DFT results

- CsHgScSe3 in Cmcm, gap: HSE06, wavelength: 589, thickness: 500: r2SCAN with independent particles and HSE06's gap, where absorption reaches 1 per μm photon energy at which the absorption coefficient reaches 1 μm⁻¹ 2.42 eV
- AsHgMoPSe2 in P3m1, gap: HSE06, wavelength: 954, thickness: 500: r2SCAN+rVV10 with independent particles and HSE06's gap, where absorption reaches 1 per μm photon energy at which the absorption coefficient reaches 1 μm⁻¹ 1.23 eV
- TaW2ReS8 in Amm2: r2SCAN with independent particles and HSE06's gap, where absorption reaches 1 per μm (remark: by direct transitions alone, 0.77 eV above the indirect gap) photon energy at which the absorption coefficient reaches 1 μm⁻¹ 2.27 eV
- CrTiTaO6 (chromium titanium tantalum oxide) in P4_2nm, gap: HSE06, wavelength: 193, thickness: 500: r2SCAN with independent particles and HSE06's gap, where absorption reaches 1 per μm (remark: by direct transitions alone, 0.23 eV above the indirect gap) photon energy at which the absorption coefficient reaches 1 μm⁻¹ 3.78 eV
- Ta2V4O9 (tantalum vanadium oxide) in C2/c: r2SCAN+U with independent particles and r2SCAN+U's gap, where absorption reaches 1 per μm (remark: by direct transitions alone, 0.12 eV above the indirect gap) photon energy at which the absorption coefficient reaches 1 μm⁻¹ 1.19 eV
- LiBO2 in Pbcm, gap: HSE06, wavelength: 589, thickness: 500: r2SCAN with independent particles and HSE06's gap, where absorption reaches 1 per μm photon energy at which the absorption coefficient reaches 1 μm⁻¹ 7.95 eV
- NaO6VWY in P2_1, gap: own, wavelength: 589, thickness: 30: r2SCAN+U with independent particles and r2SCAN+U's gap, where absorption reaches 1 per μm (remark: by direct transitions alone, 0.17 eV above the indirect gap) photon energy at which the absorption coefficient reaches 1 μm⁻¹ 1.28 eV
- La3AlTiS7 (lanthanum aluminum titanium sulfide) in P6_3: r2SCAN with independent particles and HSE06's gap, where absorption reaches 1 per μm (remark: by direct transitions alone, 0.04 eV above the indirect gap) photon energy at which the absorption coefficient reaches 1 μm⁻¹ 1.29 eV
- SeSiTe in C2/m: r2SCAN+rVV10 with independent particles and HSE06's gap, where absorption reaches 1 per μm (remark: by direct transitions alone, 0.66 eV above the indirect gap) photon energy at which the absorption coefficient reaches 1 μm⁻¹ 2.16 eV